Compound  Space group  Case  Method  Depth of empty surface states below the conduction band minimum [eV]  Mean tensile surface stress (τ<sub>11</sub> + τ<sub>22</sub>)/2 [N/m]
BaY2Si2O7F2  P-1  (001) surface, ending in Y over F  r²SCAN  0.82  0.0